Simulation summary

We ran optB88-vdW//rev-vdW-DF2 on Ru(CH3C(CH2)CC(CH2)CH3)* → Ru* + CH3C(CH2)CC(CH2)CH3* on Ru(10-11) (remark: the same calculation in rev-vdW-DF2 missed its lab check; only an estimate, as no saddle converged) and found that its forward activation barrier from the adsorbed reactant is 0.59 eV.

When the reaction Mo(C6H6)2* → Mo(cyclo[CCHCHCHCHCH])(C6H6)* + H* on Mo(110) precovered with 11.4 H per nm² (1.75 nm² cell) is calculated with r2SCAN+rVV10//rev-vdW-DF2 (remark: the same calculation in rev-vdW-DF2 missed its lab check on clean surfaces' barriers; the barrier may be too high, as the path starts above the reactants' lowest state), the forward activation barrier from the adsorbed reactant is 0.80 eV and the ΔETS relative to the clean surface (gas-phase reference for both) is 0.44 eV.

When the decomposition of chemisorbed or physisorbed CCNH2 to surface-bound CCNH and H on Ni/Si-terminated NiSi(111) is calculated with optB88-vdW//rev-vdW-DF2 (remark: the same calculation in rev-vdW-DF2 missed its lab check), the forward activation barrier from the adsorbed reactant is 1.07 eV.

When cyclo[CH2CH2CH2CH2CH]_ads → cyclo[CH2CH2CH2CHCH]_ads + H_ads at the Al/Sc-terminated Al3Sc(111) surface is calculated with rev-vdW-DF2 (remark: this method missed its lab check), the forward activation barrier from the adsorbed reactant is 0.64 eV.

When the SiCl3I* → SiCl2I* + Cl* step on the Ni-terminated δ-Ni2Si(100) slab (axes b < a < c) is calculated with rev-vdW-DF2 (remark: this method missed its lab check; the saddle is mainly another motion than the bond's breaking), the forward activation barrier from the adsorbed reactant is 0.32 eV and the ETS − E(gas-phase reactant) is -1.00 eV.

When the reaction Rh(EtCp)(cod)* → Rh(cod)* + (EtCp)* on Rh(111) (cod: 1,5-cyclooctadiene) is calculated with rev-vdW-DF2 (remark: this method missed its lab check; the path may rise further; only an estimate, as no saddle converged), the forward activation barrier from the adsorbed reactant is 0.65 eV and the ETS − E(gas-phase reactant) is -0.92 eV.

We ran optB88-vdW//rev-vdW-DF2 on the reaction SiHI* → SiH* + I* on Si-terminated ZrSi2(021) (axes c < a < b) (remark: the same calculation in rev-vdW-DF2 missed its lab check) and found that its forward activation barrier from the adsorbed reactant is 0.18 eV.

When H atom transfer from adsorbed AlH(CH3)Br to the Al-terminated Al3Ta(110) surface, leaving Al(CH3)Br* is calculated with RPBE//rev-vdW-DF2 (remark: the top lies below the separated reactants or products), the forward activation barrier from the adsorbed reactant is 0.45 eV and the ETS − E(gas-phase reactant) is -0.91 eV.

When bond scission in SiH2I* yielding SiH2* + I* on Si-terminated TiSi(210) (axes chosen so that b < c < a) is calculated with r2SCAN+rVV10//rev-vdW-DF2 (remark: the same calculation in rev-vdW-DF2 missed its lab check; the saddle has no imaginary mode on a rigid slab), the forward activation barrier from the adsorbed reactant is 0.09 eV.

When the decomposition C2H2* → CHC* + H* over Si-terminated PtSi(011), indexed with b < a < c is calculated with optB88-vdW//rev-vdW-DF2 (remark: the same calculation in rev-vdW-DF2 missed its lab check), the forward activation barrier from the adsorbed reactant is 2.21 eV and the ETS − E(gas-phase reactant) is -0.04 eV.

We ran rev-vdW-DF2 on Pt(CH2CHCH2)(CH2CCH2)* → Pt(CH2CHCH2)* + CH2CCH2* on Pt(111) (remark: this method missed its lab check; the saddle has no imaginary mode on a rigid slab) and found that its forward activation barrier from the adsorbed reactant is 0.31 eV.

When the elementary step *SiO → *O + *Si on the Al/Ir-terminated (110) surface of IrAl is calculated with RPBE//rev-vdW-DF2 (remark: a pose that displaces a surface atom is lower; only an estimate, as no saddle converged), the forward activation barrier from the adsorbed reactant is 0.81 eV.

When CH2NH2(ads) → CH2(ads) + NH2(ads) on NbSi2(10-12) with Si termination is calculated with optB88-vdW//rev-vdW-DF2 (remark: the same calculation in rev-vdW-DF2 missed its lab check), the forward activation barrier from the adsorbed reactant is 1.30 eV.

When I atom transfer from adsorbed AlH(CH3)2I to the Al-terminated Al3Ti(110) surface, leaving AlH(CH3)2* is calculated with optB88-vdW//rev-vdW-DF2 (remark: the same calculation in rev-vdW-DF2 missed its lab check; a bond is so stretched that an adsorbate may be little more than its pieces; the path may not begin at the reactant's pose), the forward activation barrier from the adsorbed reactant is 0.21 eV.

We ran r2SCAN+rVV10//rev-vdW-DF2 on the bond scission step SiH2Cl2* → SiHCl2* + H* on the Co/Si-terminated (100) facet of CoSi decorated with Co adatoms at 20.5 nm⁻² (simulation cell of 1.17 nm² in the surface plane) (remark: the same calculation in rev-vdW-DF2 missed its lab check on clean surfaces' barriers; the energy of spin polarization is rev-vdW-DF2's; it may split as it lands; the saddle is mainly another motion than the bond's breaking; the slab's lower magnetic state isn't used; further bonds break past the saddle) and found that its forward activation barrier from the adsorbed reactant is 0.16 eV.

When surface decomposition of HN(CH3)2* to N(CH3)2* + H* on the Al termination of θ-CuAl2(001) is calculated with r2SCAN+rVV10//rev-vdW-DF2 (remark: the same calculation in rev-vdW-DF2 missed its lab check), the forward activation barrier from the adsorbed reactant is 0.98 eV and the ETS − E(gas-phase reactant) is -0.35 eV.

We ran optB88-vdW//rev-vdW-DF2 on SiCl3CH3* → CH3* + SiCl3* on Cu(111) (remark: the same calculation in rev-vdW-DF2 missed its lab check; a lower path, on which other bonds change too, may exist; only an estimate, as no saddle converged; further bonds break past the saddle) and found that its forward activation barrier from the adsorbed reactant is 1.67 eV and its ETS − E(gas-phase reactant) is 1.14 eV.

When the reaction Ti(N(CH3)2)(NH3)* → Ti(HN(CH3)2)(NH2)* on N/Ti-terminated TiN(100) is calculated with r2SCAN+rVV10//rev-vdW-DF2 (remark: the same calculation in rev-vdW-DF2 missed its lab check), the forward activation barrier from the adsorbed reactant is 1.17 eV.

We ran optB88-vdW//rev-vdW-DF2 on the reaction Mo((CH3)3CN)2(N(CH3)2)2(NH2)* → Mo((CH3)3CN)2(N(CH3)2)2(NH)* + H* on Mo/N-terminated β-Mo2N(001) (remark: the same calculation in rev-vdW-DF2 missed its lab check) and found that its forward activation barrier from the adsorbed reactant is 1.23 eV.

We ran rev-vdW-DF2 on the reaction BC* → B* + C* on Al/Co-terminated CoAl(110) (remark: this method missed its lab check; the saddle has no imaginary mode on a rigid slab) and found that its forward activation barrier from the adsorbed reactant is 0.78 eV.

We ran RPBE//rev-vdW-DF2 on the reaction SiBrCH3* → CH3* + SiBr* on Si-terminated C54-TiSi2(111) and found that its forward activation barrier from the adsorbed reactant is 1.39 eV.

We ran optB88-vdW//rev-vdW-DF2 on the reaction Ir(acac)2* → Ir(acac)* + acac* on Ir(111) (acac: acetylacetonate) (remark: the same calculation in rev-vdW-DF2 missed its lab check; the barrier may be too low, as DFT didn't follow the whole path; DFT didn't follow the whole path; the saddle is mainly another motion than the bond's breaking) and found that its forward activation barrier from the adsorbed reactant is 0.96 eV.

We ran RPBE//rev-vdW-DF2 on the decomposition of surface-bound CHCHCHCHCHCH to surface-bound CHCHCHCHCHC and hydrogen adatom on Ni(111) and found that its forward activation barrier from the adsorbed reactant is 0.66 eV.

We ran rev-vdW-DF2 on the reaction WHBr* → WBr* + H* on W(110) (remark: this method missed its lab check) and found that its forward activation barrier from the adsorbed reactant is 0.61 eV.

When the reaction Ru(tmm)* → Ru(CH2C(CH)CH2)* + H* on Al-terminated RuAl(100) (tmm: trimethylenemethane) is calculated with r2SCAN+rVV10//rev-vdW-DF2 (remark: the same calculation in rev-vdW-DF2 missed its lab check; the barrier may be too low, as DFT didn't follow the whole path), the forward activation barrier from the adsorbed reactant is 1.81 eV.

When the reaction CH3C(O)CHC(CH2)O* → CH2C(O)CHC(CH2)O* + H* on Co(0001) is calculated with optB88-vdW//rev-vdW-DF2 (remark: the same calculation in rev-vdW-DF2 missed its lab check), the forward activation barrier from the adsorbed reactant is 0.84 eV.

When dissociation of adsorbed cyclo[CH(SiI)CHCHCHCH] into adsorbed Cp and adsorbed SiI on Ru/Si-terminated CsCl-type RuSi(110) is calculated with optB88-vdW//rev-vdW-DF2 (remark: the same calculation in rev-vdW-DF2 missed its lab check), the forward activation barrier from the adsorbed reactant is 0.76 eV.

We ran optB88-vdW//rev-vdW-DF2 on the reaction cyclo[C(CH2CH3)(SiH2)CHCHCHCH]* → (EtCp)* + SiH2* on Si-terminated CoSi2(111) (remark: the same calculation in rev-vdW-DF2 missed its lab check) and found that its forward activation barrier from the adsorbed reactant is 0.44 eV.

We ran rev-vdW-DF2 on SiF* → F* + Si* on Si-terminated tetragonal WSi2(112) (remark: this method missed its lab check; the surface itself rearranges) and found that its forward activation barrier from the adsorbed reactant is 0.69 eV.